Simulation summary

At the HISS level, tetragonal K₃VO₄ [No. 121] shows a calculated electronic band gap of 5.9 eV.
At the r²SCAN level, orthorhombic Rb₂Cs₂Au₈AsP₃ [No. 21] shows a D_calc of 6.779 g/cm3, a mean NN distance of 2.711 Å, a lattice parameter a of 8.607 Å, a b-axis lattice constant of 14.41 Å, a c lattice constant of 8.611 Å and a P–neighbour distance averaged over the 4 closest atoms of 2.333 Å.
According to BLYP, the (11-20) surface of TaTiSi2 [R-3m] (7.1 Å film) (remark: doubtful: it includes the strain energy of another functional's geometry) has an E_surf of 1.4 J m⁻².
At the r²SCAN level, a Se atom occupying an O lattice site (Se_O) (site 5 of 5) in rhombohedral Zn₂In₂O₅ [No. 160] (1 out of 20) shows a lattice parameter a of 3.459 Å, a c lattice constant of 34.84 Å, a mean distance between the dopant and the closest atom of 2.259 Å and an atomic volume change ΔΩ/Ω0 of 3.690 %.
According to GGA-PBEsol, a 2D sheet of orthorhombic ZrSnS₂Se₂ [No. 31] (1-layer) (remark: doubtful: it includes the strain energy of another functional's geometry) has a formation enthalpy of -0.8 eV/atom.
At the GGA-PBEsol level, the (100) surface of Cd4ZnTe5 [I-4] (20.2 Å film) shows an EA of 4.3 eV.
At the MACE-MPA-0 (machine-learned potential) level, tetragonal Cd₂OSe [No. 122] shows a formation enthalpy of -0.9 eV/atom.
At the r²SCAN level, the (001) surface of BaCaPt [P4/nmm] (16.1 Å film) shows a work function Φ of 2.6 eV.
According to LDA, a tetragonal YbCu₂Si₂(100) slab [No. 139] (5.9 Å slab) has a work function Φ of 4.4 eV.
At the r²SCAN level, a neutral B interstitial (Bᵢ) in tetragonal IrRh [No. 123] (32 atoms/cell) shows an electronic density of states near the Fermi level (within about 0.4 eV) of 1.108 states/eV per atom.
According to r²SCAN, a Sb atom occupying a Sn lattice site (Sb_Sn) (site 1 of 4) in tetragonal SrY₂Sn₉ [No. 123] (1 out of 18) has an electronic density of states near the Fermi level (within about 0.4 eV) of 0.478 states/eV per atom.
According to GGA-PBEsol, a neutral N interstitial in YPt2Al3 [P-3m1] (54-atom cell) has an electronic density of states near the Fermi level (within about 0.4 eV) of 0.355 states/eV per atom.
According to BLYP+D3, monoclinic Bi₃SbSe₂Te₄ [No. 6] (remark: doubtful: it includes the strain energy of another functional's geometry) has an excess enthalpy over a mechanical mixture of R3̄m Sb₂SeTe₂ and R3̄m Bi₂SeTe₂ of 0.794 meV atom⁻¹.
At the r²SCAN level, a hexagonal Zr₃In(101̄0) slab [No. 194] (10.8 Å slab) shows a mean NN distance of 3.032 Å, a geometric slab thickness excluding atomic radii of 8.834 Å and a minimum atomic pair distance r_min of 2.969 Å.
At the HSE06 level, a Cd atom occupying a Ga lattice site (Cd_Ga) (site 1 of 3) in orthorhombic Ca₂IrPd₃Ga₄ [No. 21] (1 out of 12) shows a ΔE_sub of 0.6 eV.
At the r²SCAN level, an orthorhombic BaY₂NiO₅(100) slab [No. 71] (3.7 Å slab) (remark: not the ground state) shows a net spin moment of 0.2 μ_B/atom.
According to r²SCAN+D3(BJ), HfTiSnS6 [R3] has a lattice parameter a of 6.198 Å and a c lattice constant of 17.60 Å.
According to GGA-PBEsol, the (11-20) surface of K4HgP2 [R-3m] (14.0 Å film) has an EA of 2.2 eV.
According to PET-OMAD-S (machine-learned potential), hexagonal BaMgCu [No. 189] has a bulk modulus of 28 GPa.
According to GGA-PBEsol, a Ta atom occupying an In lattice site (Ta_In) (site 2 of 3) in hexagonal Pt₃In₂ [No. 194] (1 out of 16) has a ΔE_sub of 0.7 eV.
According to SOGGA, a neutral N interstitial (Nᵢ) in trigonal Ba₃ScTi₂O₉ [No. 164] (30-atom simulation cell, with respect to the elemental phases) (remark: doubtful: it includes the strain energy of another functional's geometry) has an E_form of 1.3 eV.
At the r²SCAN+SOC level, Hf7TiC8 [P4/mmm] shows an electronic density of states near the Fermi level (within about 0.4 eV) of 0.125 states/eV per atom.
According to PET-OMat-S (machine-learned potential), Se substituting for Sb in Sr2SbBr [R-3m] (1 in 7) has a ΔE_sub of -1.5 eV.
At the N12 level, a (001) thin film of IrGeSe (roughly 14 angstroms thick, using the ordered phase's crystallographic axes, outermost selenium atoms replaced by tellurium) (remark: doubtful: the average over energy may be far from the value at the Fermi level itself, and can even change the other way) shows an electronic density of states near the Fermi level (within about 0.2 eV) of 0.258 states/eV per atom.